amorphous SiO2 with 4.1 OH/nm², bis(1-dimethylamino-2-propoxo)copper adsorbed on a full inhibitor layer of (dimethylamino)trimethylsilane (bound by SiMe3(NMe2) + H* → SiC3H9* + C2H7N; 2.8 per nm²), less one molecule per cell,, simulation cell cross-section 1.45 nm² by rev-vdW-DF2//r2SCAN+rVV10 (remark: not checked against measurements; one patch of a glass that a learned potential made; the slab has a lower form) => molecular adsorption energy (negative if bound) -0.97 eV
bare TiN(100) surface, WOCl4 adsorbed on a full inhibitor layer of butanethiol (bound by BuSH → C4H9S* + ½ H2; 5.6 per nm²), simulation cell cross-section 1.78 nm² by rev-vdW-DF2//r2SCAN+rVV10 (remark: not checked against measurements; the adsorbed precursor is ionized, so this holds only at about one per cell; the reference layer relaxed to a lower form) => molecular adsorption energy (negative if bound) -0.65 eV
amorphous HfO2 with 6.7 OH/nm², HfCl4 adsorbed on a full inhibitor layer of p-toluidine (bound by toluidine + OH* → C7H8N* + H2O; 4.2 per nm²), simulation cell cross-section 1.19 nm² by r2SCAN+rVV10 (remark: not checked against measurements; one patch of a glass that a learned potential made) => molecular adsorption energy (negative if bound) -0.39 eV
clean (110) facet of W, H2 adsorbed on a full inhibitor layer of benzenethiol (bound by PhSH → C6H5S* + ½ H2; 2.0 per nm²), simulation cell cross-section 1.48 nm² by RPBE//r2SCAN+rVV10 (remark: r2SCAN+rVV10 missed its lab check on layers' densities and losses) => molecular adsorption energy (negative if bound) 0.05 eV
bare Ru(0001), tricarbonyl(trimethylenemethane)ruthenium adsorbed on a full inhibitor layer of p-toluidine (bound by toluidine → C7H8N* + ½ H2; 1.9 per nm²), 1.57 nm² cell by optB88-vdW//r2SCAN+rVV10 (remark: not checked against measurements; it binds more strongly between the inhibitors) => molecular adsorption energy (negative if bound) -0.63 eV
bare Cu(110), bis(ethylcyclopentadienyl)ruthenium adsorbed on a full inhibitor layer of (dimethylamino)trimethylsilane (bound by SiMe3(NMe2) → SiC5H14N* + ½ H2; 1.9 per nm²), less one molecule per cell,, 1.08 nm² cell by r2SCAN+rVV10 (remark: not checked against measurements) => molecular adsorption energy (negative if bound) -1.42 eV
bare cubic-phase TaN(100) with a distortion, pentakis(dimethylamido)tantalum adsorbed on a full inhibitor layer of acetic acid (bound by AcOH → C2H3O2* + ½ H2; 5.2 per nm²), less one molecule per cell,, simulation cell cross-section 1.54 nm² by optB88-vdW//r2SCAN+rVV10 (remark: not checked against measurements; its electronic state is in doubt; the ideal slab's distortion is peculiar to this cell) => molecular adsorption energy (negative if bound) -1.36 eV
Si(100)-(2×1) surface with one NH2 and one H per dimer and all NH2 groups aligned on one side of the row, tetrakis(dimethylamido)hafnium adsorbed on a full inhibitor layer of butanethiol (bound by BuSH + NH2* → C4H9S* + NH3; 3.4 per nm²), less one molecule per cell,, simulation cell cross-section 1.18 nm² by HSE06-D3(BJ)//r2SCAN+rVV10 (remark: not checked against measurements) => molecular adsorption energy (negative if bound) -0.87 eV
amorphous Si3N4 with surface densities of 4.3 NH2 and 4.3 NH per nm², tetrakis(dimethylamido)hafnium adsorbed on a full inhibitor layer of pinacolborane (bound by HBpin + H* → BC6H12O2* + H2; 1.7 per nm²), less one molecule per cell,, simulation cell cross-section 1.16 nm² by ωB97M-V//r2SCAN+rVV10 (remark: not checked against measurements; crowded by its periodic images; one patch of a glass that a learned potential made; the slab has a lower form) => molecular adsorption energy (negative if bound) -1.55 eV
wurtzite-structure (B4) CoO(0001) with 5.7 bridging OH per nm², standing in for the native oxide of cobalt, tricarbonyl(trimethylenemethane)ruthenium adsorbed on a full inhibitor layer of (dimethylamino)trimethylsilane (bound by SiMe3(NMe2) + H* → SiC3H9* + C2H7N; 2.8 per nm²), simulation cell cross-section 1.40 nm² by HSE06-D3(BJ)//r2SCAN+rVV10 (remark: not checked against measurements) => molecular adsorption energy (negative if bound) -0.41 eV